Relaxed structures from a DFT study of the aqueous cleavage of the Ge-Si bond of GeH(OH)2-SiH3 (a cluster model of SiGe) by OH⁻ with N(CH3)4⁺; 3 further explicit waters, its parts already together

They can include metastable forms and fragments. Learned potentials proposed many of the starting structures.

The reactants' complex (4 C, 1 Ge, 25 H, 1 N, 6 O and 1 Si atoms, singlet), relaxed in B3LYP-D4 in a continuum of water:
38
pbc="F F F"
O 0.751 0.792 2.412
Ge -1.013 0.227 2.449
O -1.73 0.473 0.862
Si -1.01 -2.095 3.072
O 0.8 3.38 1.357
C 1.38 -1.469 -0.613
N 1.621 -0.446 -1.681
C 2.006 0.857 -1.047
C 2.726 -0.912 -2.58
C 0.368 -0.256 -2.483
O -2.333 -1.73 -0.445
O -1.215 2.672 -0.448
O -4.294 1.165 0.916
H 1.293 0.229 1.839
H -1.589 1.211 3.495
H 0.86 2.493 1.777
H -0.441 -2.267 4.435
H -2.396 -2.632 3.063
H -0.186 -2.869 2.109
H 0.094 3.251 0.683
H 2.297 -1.583 -0.024
H 1.11 -2.417 -1.092
H 0.559 -1.117 0.02
H 1.189 1.182 -0.396
H 2.921 0.703 -0.463
H 2.177 1.593 -1.841
H 2.89 -0.152 -3.353
H 3.631 -1.047 -1.977
H 2.426 -1.863 -3.037
H 0.564 0.489 -3.263
H -0.424 0.092 -1.811
H 0.093 -1.218 -2.931
H -1.498 -2.111 -0.751
H -2.066 -0.89 0.046
H -2.018 3.209 -0.385
H -1.426 1.822 0.064
H -4.787 0.352 1.098
H -3.33 0.884 0.921

The products' complex (4 C, 1 Ge, 25 H, 1 N, 6 O and 1 Si atoms, singlet), relaxed in B3LYP-D4 in a continuum of water:
38
pbc="F F F"
O 1.417 -0.278 -2.5
Ge 2.579 -0.031 -1.25
O 2.83 -1.523 -0.243
Si 2.276 -1.037 3.316
O 1.882 1.227 -0.122
C -1.033 -1.23 0.897
N -1.877 -0.007 0.696
C -1.88 0.361 -0.758
C -3.278 -0.286 1.148
C -1.307 1.125 1.497
O -0.017 1.632 -3.543
O 0.439 3.282 -1.335
O -0.11 -2.419 -2.419
H 0.49 -1.61 -2.439
H 4.005 0.386 -1.639
H 1.991 -1.963 -0.033
H 3.741 -1.073 3.087
H 1.644 -2.229 2.702
H 2.013 -1.045 4.778
H 2.477 1.438 0.615
H -1.46 -2.049 0.309
H -0.017 -1.007 0.557
H -1.033 -1.481 1.964
H -2.31 -0.472 -1.326
H -2.484 1.267 -0.886
H -0.848 0.541 -1.073
H -3.88 0.618 0.992
H -3.677 -1.117 0.555
H -3.254 -0.551 2.211
H -0.283 1.308 1.156
H -1.314 0.839 2.555
H -1.931 2.012 1.336
H 0.428 1.908 -4.357
H 0.567 0.898 -3.155
H 0.969 2.621 -0.838
H 0.224 2.802 -2.168
H 0.313 -3.054 -3.014
H 1.707 0.195 2.725

An intermediate (4 C, 1 Ge, 25 H, 1 N, 6 O and 1 Si atoms, singlet), relaxed in B3LYP-D4 in a continuum of water:
38
pbc="F F F"
O -0.579 0.781 -2.073
Ge -2.186 1.435 -1.419
O -3.046 -0.278 -1.958
Si -2.896 0.994 0.828
O -1.248 3.098 -0.82
C 0.43 -0.662 1.073
N 1.922 -0.754 0.964
C 2.547 -0.223 2.219
C 2.392 0.054 -0.209
C 2.32 -2.187 0.773
O -2.165 -2.595 -1.028
O 0.099 -1.85 -2.545
O 0.587 3.212 1.109
H 0.133 1.381 -1.804
H -2.991 2.223 -2.479
H -3.098 -0.353 -2.923
H -2.736 -0.445 1.162
H -2.145 1.79 1.834
H -4.34 1.333 0.96
H -0.999 3.647 -1.579
H 0.106 -1.251 1.938
H 0.162 0.391 1.206
H -0.014 -1.055 0.153
H 3.636 -0.3 2.125
H 2.192 -0.824 3.064
H 2.246 0.824 2.34
H 2.074 1.093 -0.063
H 1.939 -0.359 -1.117
H 3.485 -0.011 -0.259
H 1.971 -2.762 1.639
H 3.412 -2.238 0.694
H 1.851 -2.557 -0.146
H -1.989 -2.462 -0.085
H -2.526 -1.712 -1.349
H -0.087 -0.89 -2.407
H -0.604 -2.276 -2.011
H -0.101 3.153 0.384
H 0.249 2.635 1.81

An intermediate (4 C, 1 Ge, 25 H, 1 N, 6 O and 1 Si atoms, singlet), relaxed in B3LYP-D4 in a continuum of water:
38
pbc="F F F"
O -2.222 -0.865 0.748
Ge -2.528 0.66 1.618
O -2.645 0.303 3.392
Si 2.846 -1.587 0.669
O -1.172 1.801 1.511
C -0.101 -0.754 -2.2
N 0.125 0.711 -2.423
C -1.194 1.423 -2.43
C 0.982 1.257 -1.321
C 0.812 0.917 -3.738
O -0.187 -2.438 1.69
O -0.287 -1.044 4.081
O 1.094 0.926 2.724
H -1.466 -1.405 1.095
H -3.787 1.295 1.045
H -3.424 -0.235 3.612
H 3.128 -0.129 1.055
H 3.291 -1.455 -0.784
H 4.152 -2.155 1.221
H -0.328 1.467 1.919
H -0.614 -0.883 -1.24
H -0.719 -1.139 -3.019
H 0.872 -1.257 -2.183
H -1.68 1.266 -1.46
H -1.012 2.491 -2.597
H -1.809 1.008 -3.238
H 1.944 0.733 -1.337
H 0.471 1.089 -0.367
H 1.127 2.33 -1.493
H 1.772 0.387 -3.715
H 0.973 1.992 -3.882
H 0.172 0.516 -4.533
H -0.318 -3.393 1.575
H 0.744 -2.25 1.333
H -1.151 -0.59 3.963
H -0.252 -1.668 3.321
H 0.691 0.206 3.271
H 1.703 0.466 2.116
